According to r²SCAN, amorphous TiSi<sub>2</sub>O<sub>6</sub> with one added Rh atom (charge 0, mean over cells' lowest sites) (remark: a learned potential made the glass) has a q<sub>Bader</sub>(Rh) of 0.34 e and a total magnetic moment of 1 Bohr magnetons.
According to PBEsol (partly with r2SCAN force constants) + T-matrix and Boltzmann transport, substitutional boron on the oxygen site in wurtzite BeO (#186) (charge -3, no free-carrier scattering, 1e20 defects/cm³, averaged over directions) (remark: the same calculation in r2SCAN missed its lab check on dopants that give free carriers; the defect's scattering is probably a little low) has a 300 K lattice thermal conductivity with phonon MFPs boundary-limited to 20 nm of 35.8 W/m-K, a 300 K lattice thermal conductivity with phonon MFPs boundary-limited to 100 nm of 67.2 W/m-K and a 300 K lattice thermal conductivity with phonon MFPs boundary-limited to 1000 nm of 107 W/m-K.
According to ωB97X-D3(BJ), the transition state of the gas-phase protolysis W(OH)Cl5 + H2O → W(OH)2Cl4 + HCl (singlet path) has an imaginary frequency magnitude of 752 cm^-1 and a Hirshfeld partial charge summed over the first reactant's atoms of -0.04 e.
According to ωB97M-V//r2SCAN+rVV10, the ligand transfer F* + BBr3 → Br* + BFBr2, which hands Br to a top La atom (originally bonded to 9 F) on LaF<sub>3</sub> (0001) (1.33 nm² cell) (remark: not checked against measurements) has an energy of the most strongly bound state found relative to the separated reactants of -2.49 eV and an energy change from the most tightly bound state found to the separated products of 1.49 eV.
According to r2SCAN+rVV10, an isolated Ti adatom on Al(110) (remark: the adatom is metastable, as it's lower once it enters or rearranges the surface) has an energy change on exchange with a surface atom of -1.159 eV.
According to ωB97M-V/SMD//B3LYP-D4, the aqueous cleavage of the Si-O bond of Si(OH)3-OHf(OH)3 (a cluster model of a silicate of Hf) by HF2⁻ (3 further explicit waters, etchant at 1 mol/L, associative path) (remark: this method missed its lab check; the metal has fewer neighbors than in many solids, so may react far more easily than its film; the metal may hold too few waters; forms with a further bridge, which can be much lower, were left out) has a decadic logarithm of the Eyring–Polanyi rate per bond in s⁻¹ at 25 °C with etchant at 1 mol dm⁻³ of 3.0.
According to optB88-vdW//rev-vdW-DF2, adsorbed OH on Rh(211) bearing 1.7 preadsorbed 1,1,1,5,5,5-hexafluoroacetylacetonate (hfac) groups per nm² (1.78 nm² cell, hfac: hexafluoroacetylacetonate) (remark: the same calculation in rev-vdW-DF2 missed its lab check on clean surfaces; the layer has a lower arrangement that the search missed; the search may have missed a lower arrangement of the layer) has an E<sub>form</sub> using H<sub>2</sub>O gas and H<sub>2</sub> gas as references of -0.65 eV.
At the rev-vdW-DF2 on r2SCAN+rVV10 geometries level, the reaction Hf-O + NH3 → Hf-NH2 + H-O of one molecule with one Hf-O bond in amorphous Hf<sub>2</sub>Si<sub>2</sub>O<sub>5</sub>N<sub>2</sub> network (at one 2.02 Å bond picked for a low transition state, with the attacked Hf bonded to 6 O, and the leaving O to 2 Hf at an angle of 104° to the bond) (remark: the same calculation in r2SCAN+rVV10 missed its lab check on reaction energies; a learned potential made the glass; other bonds change too; the search is unsure in glasses with a metal; includes a lasting rearrangement of the glass) shows a reaction energy ΔE referenced to the isolated molecule and the bare glass, negative if favorable of -0.81 eV.
At the HSE06 on r2SCAN geometries level, an O atom (bonded to 1 In, 1 Ga and 1 Zn; to 2 In, 1 Ga and 1 Zn without the defect; 2.83 Å from the defect) at an O vacancy (charge 0; the missing O was bonded to 1 In, 1 Ga and 1 Zn; nearest metals Zn at 1.5 Å, In at 1.6 Å, Ga at 2.6 Å, Ga at 3.3 Å and In at 3.7 Å) in amorphous InGaZnO<sub>4</sub> cooled from the melt at 3 K/ps (remark: such values missed their lab check; a learned potential made the glass) shows a NQCC C_Q for ¹⁷O of 4.73 MHz.
According to PBEsol on r2SCAN geometries, indium in place of an zirconium atom in amorphous Cu<sub>50</sub>Zr<sub>50</sub> (mean over sites) (remark: the same calculation in r2SCAN missed its lab check; a learned potential made the glass; only 1 site gave a value; sites were chosen for an easy hop of the host's atom) has a difference in vacancy-mediated diffusion activation energy from Zr self-diffusion, taken as barrier difference less vacancy binding energy of 0.26 eV.
According to r²SCAN, Br on N's site in BN (F-43m) has a Q<sub>Bader</sub>(Br), q = +2 of -0.69 e, a Q<sub>Bader</sub>(Br), q = +1 of -0.66 e, a Q<sub>Bader</sub>(Br), q = 0 of -0.66 e and a Q<sub>Bader</sub>(Br), q = -1 of -0.64 e.
At the r2SCAN with a full core hole level, an O atom (neighbours Ga at 1.98 Å (which has 5 O), In at 2.11 Å (5 O), In at 2.20 Å (6 O), In at 2.32 Å (6 O)) in amorphous multicomponent oxide with In, Ga and Zn cations in a mole ratio of 2:1:1 (defect-free, quenched sample 8, 1 eV broadening, energy scale calibrated to ZnO's measured peak) (remark: not checked against measurements; a learned potential made the glass) shows an O K-edge absorption cross section at the 1st of 2 peaks of 1.13 Mb and a X-ray absorption cross-section σ at the 2nd of 2 O K-edge peaks of 0.85 Mb.
According to RPBE//rev-vdW-DF2, SiH(CH3)3 adsorbed on Ru(0001) precovered with 1.3 hfac per nm² (1.59 nm² cell, hfac: hexafluoroacetylacetonate) (remark: the same calculation in rev-vdW-DF2 missed its lab check on clean surfaces; an adsorbed state may be short-lived; it may split as it lands) has a ΔE<sub>ads</sub> (negative for stable adsorption) of 0.13 eV.
According to HISS, Pt on Si's site next to interstitial Si in diamond cubic Si (Fd-3m) (net spin 1 μB at charge +1 and 0 μB at charge 0) (remark: it has rearranged away from the named sites) has a generalised configuration coordinate offset ΔQ between the +1 and 0 charge states of 2.13 amu^½ Å and a maximum atomic displacement between charge states +1 and 0 of 0.15 angstrom.
According to ωB97M-V//ωB97X-D3(BJ), gaseous LaCl2(OEt) (name: dichloro(ethoxo)lanthanum) has a La 6s AO contribution to the excess-electron MO (optimized anion) of 46 %, a La 5d AO contribution to the excess-electron MO (optimized anion) of 33 %, a portion of the geometry-optimised anion's extra-electron orbital falling outside the shells occupied in the free atoms of 20 % and a root-mean-square radius of the excess electron's orbital at the optimized anion geometry of 2.6 angstrom.
According to ωB97M-V/SMD//B3LYP-D4, the first intermediate in the aqueous cleavage of the Si-N bond of Si(NH2)F2-N(SiH3)2 (a cluster model of silicon nitride) by H2PO4⁻ (3 further explicit waters, etchant at 1 mol/L, associative path; at this point: adduct) has a Si-N Wiberg bond order (bond to the leaving group) of 0.72, an IAO charge on the central Si atom of 1.86 e, a leaving N atom charge (IAO) of -1.32 e and a Si-O Wiberg bond order (new bond) of 0.60.
At the HSE06 level, a defect pair of substitutional zinc on the gallium site and substitutional chlorine on the oxygen site in β-Ga<sub>2</sub>O<sub>3</sub> (charge +1, spin 1/2, on the Ga site with 4 O at a mean 1.84 Å and the O site with 3 Ga at a mean 1.91 Å, about C1 symmetry, nucleus: Zn with 3 O at 1.84 to 1.93 Å and 1 Cl at 2.31 Å, part of the defect, 1.93 Å from the atom with the most spin) (remark: the isotropic part lacks core polarization) shows a zinc-67 hyperfine interaction along the principal axis of weakest coupling of -11.6 MHz, a ⁶⁷Zn HFC tensor eigenvalue of intermediate magnitude of -12.0 MHz and a zinc-67 hyperfine interaction along the principal axis of strongest coupling of -14.1 MHz.
At the transition-state theory on RPBE with r2SCAN+rVV10's prefactor level, a single silver adatom on iridium (111) subjected to 3% in-plane biaxial compression (remark: not checked against measurements; only a scale, as the barrier is under 3 kT) shows a rate constant k<sub>hop</sub>(25 °C) per path, easiest direction of 7.5e+10 s⁻¹, a rate constant k<sub>hop</sub>(100 °C) per path, easiest direction of 1.3e+11 s⁻¹, a rate constant k<sub>hop</sub>(250 °C) per path, easiest direction of 2.5e+11 s⁻¹ and a rate constant k<sub>hop</sub>(400 °C) per path, easiest direction of 3.6e+11 s⁻¹.
At the GGA-PBEsol level, the band of the rock of CH2 bonded to two C (the 4th highest in wavenumber of 5 such; one mode per cell) at the reacting site after the step O-H* + Ir(EtCp)(cod) → O-Ir(cod)* + EtCpH (cod = 1,5-cyclooctadiene) on α-cristobalite SiO<sub>2</sub>(101) slab bearing 4.9 single silanols (≡Si-OH) per square nanometer of surface (1.6 nm² cell) (remark: such values missed their lab check in r2SCAN+rVV10; another conformer than in r2SCAN+rVV10; the product may have lower forms) shows a ν̃_harm of 670 cm^-1.
According to HSE06 on r2SCAN geometries, an In atom (with a share of the trapped electrons; neighbours O at 2.16, 2.19, 2.25 and 2.35 Å; nearest metal Zn at 2.81 Å; 1.76 Å from the defect) at an O vacancy (charge 0; the missing O was bonded to 2 In and 2 Zn; nearest metals Zn at 1.4 Å, In at 1.8 Å, Zn at 1.9 Å, In at 2.5 Å and In at 3.5 Å) in amorphous multicomponent oxide with In, Ga and Zn cations in a mole ratio of 2:1:3 (remark: such values missed their lab check, which had only other elements; a learned potential made the glass) has a C_Q(¹¹⁵In) of -146 MHz and a quadrupole asymmetry parameter η of 0.41.
According to DD-r2SCAN, a defect pair of substitutional tungsten on the hafnium site and substitutional magnesium on the hafnium site in monoclinic HfO<sub>2</sub> (#14) (in its lowest form at each charge) (remark: not checked against measurements) has a relaxation volume of the defect with charge 0 of -6.5 Å3, a dE_f/dε for biaxial strain in the (001) plane, tension positive, q = 0 of 119 meV/% and a dE_f/dε (uniaxial stress ∥ [100], tensile ε > 0, q = 0) of 31 meV/%.
At the HSE06 on r2SCAN geometries level, an O atom (bonded to 1 In, 2 Ga and 1 Zn; 3.58 Å from the defect) at an O vacancy (charge +2; the missing O was bonded to 3 Ga and 1 Zn; nearest metals Ga at 2.1 Å, Ga at 2.3 Å, Ga at 2.3 Å, Zn at 2.4 Å and Ga at 3.0 Å) in amorphous multicomponent oxide with In, Ga and Zn cations in a mole ratio of 1:3:2 (remark: such values missed their lab check; a learned potential made the glass) shows a NQCC C_Q for ¹⁷O of 3.52 MHz.
At the r2SCAN + Landauer transport level, Co substituting for Si at the (101) twin boundary in MnP-type NiSi (1.98 solute atoms per nm²) (remark: this method missed its lab check on pure metals' clean boundaries; a lower structure may exist; what a magnetic solute adds depends strongly on the functional; may not be converged) shows an excess specific resistance relative to the clean boundary of 1.19 fΩ m², a RA product of 2.86 fΩ m², a mean probability of electron backscattering at the interface of 64.2 % and a Landauer G/A of 0.2240 ×10¹⁵ S/m².
According to r²SCAN, manganese diffusion via vacancies in Re (#194) (on Re's site, paired with a vacancy of Re) (remark: not checked against measurements) has a migration barrier in all three dimensions of 1.66 eV, an E<sub>saddle</sub>,max (solute hops) − E<sub>min</sub> (solute–vacancy pair) of 1.17 eV and a vacancy–solute binding energy, positive for attraction of 0.12 eV.
At the rev-vdW-DF2 level, WOCl4 adsorbed on Si-terminated tetragonal WSi2(112) precovered with 6.4 Cl per nm² (1.24 nm² cell) (remark: this method missed its lab check on clean surfaces; the surface itself rearranges; the layer has a lower arrangement that the search missed; may include a further rebuilding of the surface) shows a ΔE<sub>ads</sub> (negative for stable adsorption) of -0.50 eV.
According to one-shot HSE06 on r2SCAN+rVV10 orbitals and geometries, a vacuum-separated ZrO<sub>2</sub> (111) slab containing 6 cation layers and constructed from the monoclinic structure (space group P21/c) (bare, doped with 2 Y for Zr and 1 O vacancy per 49 Å² cell, dopants in the middle layers) (remark: not checked against measurements) has an energy of solution of cubic bixbyite Y<sub>2</sub>O<sub>3</sub> with formation of monoclinic ZrO<sub>2</sub> of 0.638 eV per Y.
According to r²SCAN, a Zn atom (bonded to 4 O; 3.44 Å from the defect) at an O vacancy with one H 2.4 Å away (charge -1; as H on metal; the missing O was bonded to 1 In and 2 Zn; the metals nearest to the vacant site are Zn at 1.5 Å, Zn at 1.6 Å, In at 2.4 Å, Zn at 2.8 Å and Zn at 2.9 Å) in amorphous multicomponent oxide with In, Ga and Zn cations in a mole ratio of 5:1:6 (remark: not checked against measurements; a learned potential made the glass; it may ionize in a larger cell; metals trap two of the electrons, and in HSE06 such forms are almost never as stable as charge +1; without the cell's charged background, about 0.2 eV higher per unit of positive charge; with the core hole its sign may differ) has an initial-state contribution to the Zn 1s binding energy shift from the average over Zn atoms in the defect-free film of -0.18 eV and a Zn 1s binding energy shift in the initial-state approximation, relative to the same atom without the defect of -0.14 eV.
At the TASK level, interstitial H near the interface of amorphous La2O3 on amorphous SiO2 (1.8 Å into the amorphous La2O3 from interface 2, bonded to 1 O at charge +1, bonded to 3 La at charge -1) (remark: one site in one model; a metastable level in HSE06; the H stays a proton, with its electrons on the stack's own atoms; not converged with the cell's size; the same calculation in HSE06 missed its lab check) shows an E<sub>t</sub> − E<sub>v</sub> (0/-1), a-La<sub>2</sub>O<sub>3</sub> of 0.86 eV.
According to r2SCAN on r2SCAN+rVV10 geometries, a free-standing (101)-oriented anatase TiO<sub>2</sub> film (I41/amd, 6 cation layers thick) (2×1 cell, bare, doped with 1 Y for Ti and 1 interstitial H per 39 Å² cell, dopants in the second cation layer) (remark: not checked against measurements) has a solution energy (taking up bixbyite Y2O3 and H2O and giving off rutile TiO2) of 0.554 eV per Y and a doping-induced change in the vacuum level difference (dopant-side surface minus opposite surface) of -0.23 eV.
According to PBEsol ΔSCF on r2SCAN+rVV10 geometries, a surface As atom (bonded to 3 Ga, and to B of the adsorbate; 0.2 Å below the adsorbate-free surface's top heavy atom) beside intact adsorbed BF3 on bare GaAs(110) (coverage 0.74 per nm²) (remark: its lab check passed, but had no case like this; its calibration, in a metal, may not carry over) has an As 3d5/2 binding energy (referenced to the vacuum level of the adsorbate-free surface, calibrated to one measured line) of 45.88 eV.
At the HSE06 level, Nb on Hf's site near the interface of monoclinic HfO2(001) on amorphous SiO2 (1.0 Å into the monoclinic HfO2 from interface 2, at a site bonded to 7 O) (remark: one site in one model) shows a total spin magnetization in charge state 0 of 1 Bohr magnetons, a shortest bond length of the Nb atom, to O, charge state 0 of 1.898 angstrom, an intrinsic atomic orbital charge, Nb atom, q = 0 of 1.64 e and a Hirshfeld spin on the main spin-bearing atom, Nb, q = 0 of 0.76 Bohr magnetons.
According to optB86b-vdW on r2SCAN geometries, sodium diffusion via vacancies in IrO<sub>2</sub> (#136) (on Ir's site, paired with a vacancy of Ir) (remark: not checked against measurements; a structure wasn't relaxed in its final electronic state; a saddle isn't fully relaxed; activation energies built on it missed their lab check) has a migration energy along [1-10] of 3.85 eV, an upper limit of the migration energy within the (1-10) plane of 4.17 eV, an upper limit on the migration energy for diffusion in all three dimensions of 4.64 eV and an E<sub>saddle</sub>,max (solute hops) − E<sub>min</sub> (solute–vacancy pair) of 1.49 eV.